Task: estimate the PET-MAD, on structures that it relaxed and DFT didn't result for the (100) skutterudite-type NiSb₃ surface (remark: on the second side of (100), next to Ni).
Answer: barrier to splitting gaseous CH4 by a learned potential, which relaxed the structures 1.38 eV, barrier to splitting adsorbed CH4 by a learned potential, which relaxed the structures 1.58 eV and transition-state energy for splitting CH4 by a learned potential, which relaxed the structures 1.38 eV